Computed values

YCrTiO5 (space group Pbam, No. 55) was studied in r2SCAN+U, where its hole effective mass along [010] equals 6.8 m0, its hole effective mass along [100] equals 12 m0 and its effective hole mass along the crystallographic c axis equals 28 m0.
Within r2SCAN+rVV10, CsKGeSe2S (space group C2/m, No. 12) is found to have a hole effective mass along [010] of 1.2 m0, a hole effective mass at 6° from the c* axis of 2.1 m0 and a hole band mass in a direction inclined at 6° to [100] of 11 m0.
Cs2Te4O9 (space group I-42d) was studied in DFT-r2SCAN, where its effective mass of holes in the a–b plane equals 3.2 m0 and its effective hole mass along the crystallographic c axis equals 12 m0.
Ba4Si3Br2 (space group P21/c) was studied in r2SCAN+rVV10, where its hole effective mass at 3 degrees from the crystallographic c direction equals 0.71 m0, its m* of holes at 3° from the normal to (100) equals 1.9 m0 and its hole effective mass along [010] equals 3.2 m0.